DFT results

| formula | symmetry | theory | ΔH_f [eV per atom] |
|---|---|---|---|
| LaGd3O6 | No. 6 | PBE | -3.40 |